{"compound": "Rh(acac)3 on Rh(111) with 11.4 preadsorbed Al atoms per nm²", "system": "1.57 nm² cell, acac: acetylacetonate", "method": "rev-vdW-DF2", "remark": "the surface itself rearranges; the layer has a lower arrangement that the search missed; the search may have missed a lower arrangement of the layer", "smallest bond length between Rh of the adsorbate and Al of the surface [Å]": 3.04, "smallest bond length between C of the adsorbate and Al of the surface [Å]": 2.06, "smallest bond length between O of the adsorbate and Al of the surface [Å]": 1.85, "longest carbon-carbon bond length in the adsorbate [Å]": 1.53, "r_max(Rh–O), adsorbate-internal bonds [Å]": 2.20, "r_max(C–O), adsorbate-internal bonds [Å]": 1.51}